First-principles data

crystal & space group & system & method & remark & result \\
\hline
Mn5Si3-type Y5Si3 & - & Hf incorporated on the Y sublattice (Hf_{Y}) (8-fold site), site fraction 1/20 & WC & - & DOS within ~0.4 eV of EF 0.711 states/eV per atom \\
Na2Ta2SeS3 & P3m1 & - & r²SCAN & doubtful: it includes the strain energy of another functional's geometry & formation enthalpy -1.30 eV atom⁻¹ \\
WMoSSe3 & Pm & atomically thin sheet, number of layers: 1 & r2SCAN+D3(BJ) & doubtful & ionization energy 5.71 eV \\
La-Rh-Au compound La2Rh2Au & P4/mbm & neutral native La interstitial (La_{i}), cell size N_atoms = 30 & HSE12s & - & DOS within ~0.4 eV of EF 0.500 states/eV per atom \\
Cs2Ga3 & I4/mmm & (101) surface, 11.6 Å film & HSE & doubtful & WF 1.34 eV \\
keithconnite (Pd20Te7) & - & I incorporated on the Te sublattice (I_{Te}) (12-fold site), site fraction 1/14 & rMS-RPBEl & doubtful: it includes the strain energy of another functional's geometry & substitutional energy 1.90 eV \\
BaPtAs2O8 & C2/m & neutral vacant O site (Va_{O}) (site 2 of 3), cell size N_atoms = 36 & HSE & - & avg. 1NN radial relaxation around the defect (+ outward, − inward) -0.167 Å; displacement d_max of the most displaced host atom 0.327 Å \\
chalcopyrite ZnSiP2 & I-42d & Sb substituting for Si, 1 in 8 & PET-MAD-S 1.6 (machine-learned potential) & - & substitutional energy 1.78 eV \\
Pd5Ni2 & I4/mmm & (100) surface, 6.7 Å film & HLE17 & - & DOS within ~0.2 eV of EF 1.041 states/eV per atom; spin polarization ratio near the Fermi energy -66.49 %; maximum local spin moment 0.839 Bohr magnetons \\
hafnium ruthenium platinum silicide (HfRuPtSi2) & I-4m2 & neutral Hf-on-Ru antisite (Hf_{Ru}), 45-atom simulation cell, with respect to the elemental phases & GGA-PBEsol & - & defect formation energy 1.61 eV \\
Y-Au-Ag compound Y4AuAg3 & P4/mmm & neutral vacant Ag site (Va_{Ag}) (site 1 of 2), 32-atom simulation cell, with respect to the elemental phases & GGA-PBEsol & - & defect formation energy 1.47 eV \\
Cu3AsTe4 & Fmm2 & - & GGA-PBEsol & - & V/N 25.9 Å^3/atom \\
Fe2Ni7 & P-31m & - & r2SCAN+rVV10 & doubtful: it includes the strain energy of another functional's geometry & formation enthalpy -0.04 eV atom⁻¹ \\
Ni2SiO4 & Fd-3m & C substituting for Ni, 1 in 16 & r2SCAN+rVV10 & - & substitutional energy 6.23 eV \\
VTeSe4 & C2/m & sheet, 4 layers & rVV10 & - & calculated bandgap energy 0.00 eV \\
(100)-oriented Cs2N3Br surface & P4/mbm & 12.5 Å thick & r²SCAN & - & ionization energy 5.21 eV \\
barium ruthenium iridium arsenide (BaRuIrAs2) & - & (100) surface slab, ~8 Å thick & LDA & - & WF 3.71 eV \\
ZrSi2O6 & C2/c & - & DD-RSH-CAM & - & calculated width of the largest electronic gap close to EF 9.311 eV; calculated HOMO-LUMO gap 9.311 eV \\
platinum & - & (10-10) surface slab, ~10 Å thick, outermost Pt replaced by Ir & HSE & - & WF 5.71 eV \\
Ni3Ge2 & R-3m & - & SG4 & - & DOS within ~0.2 eV of EF 0.585 states/eV per atom \\
Nb-W compound Nb5W3 & P4/mmm & (110) face, 4.5 Å thick & r2SCAN+SOC & - & DOS within ~0.2 eV of EF 1.346 states/eV per atom \\
Sc3Si2 & P4/mbm & As substituting for Si, 1 in 12 & GGA-PBEsol & - & DOS within ~0.4 eV of EF 0.906 states/eV per atom \\
Ac2PH2Br & P-3m1 & neutral vacant Ac site (Va_{Ac}), 24-atom simulation cell, with respect to the elemental phases & r²SCAN & - & defect formation energy 7.61 eV \\
Ir-Pt compound Ir8Pt & I4/mmm & (100) face, 8.1 Å thick & SevenNet-l3i5 (machine-learned potential) & - & surface formation energy 2.44 J m-2 \\
pyrochlore lutetium stannate & - & Ca incorporated on the Lu sublattice (Ca_{Lu}), site fraction 1/8 & r²SCAN & - & substitutional energy 3.78 eV \\
La-Pd-Zn compound La2PdZn & P21/m & neutral vacant Pd site (Va_{Pd}), 32-atom simulation cell, with respect to the elemental phases & GGA-PBEsol & - & defect formation energy 2.22 eV \\
Ba2PI & R-3m & (11-20) surface, 7.0 Å film & r²SCAN & - & surface formation energy 0.60 J m-2 \\
Ruddlesden–Popper Sr3Ti2O7 & - & Au incorporated on the Ti sublattice (Au_{Ti}), site fraction 1/8 & GGA-PBEsol & doubtful & M_tot per cell 0.111 Bohr magnetons; maximum local spin moment 0.048 Bohr magnetons \\
NbRh & Pmma & (001) surface, 4.8 Å film & GGA-PBEsol & - & surface formation energy 2.32 J m-2 \\
indium gallium aluminum nitride (In2Ga2Al3N7) & R3m & Ge incorporated on the Ga sublattice (Ge_{Ga}) (site 1 of 2), site fraction 1/6 & r²SCAN & doubtful & calculated width of the largest electronic gap close to EF 0.598 eV \\
rubidium lithium cadmium fluoride (Rb2LiCdF6) & Fm-3m & - & WC & - & calculated bandgap energy 0.00 eV \\
scandium rhodium platinum boride (Sc2Rh4Pt2B) & I4/mmm & Al incorporated on the B sublattice (Al_{B}), site fraction 1/4 & r2SCAN+rVV10 & - & DOS within ~0.4 eV of EF 0.647 states/eV per atom \\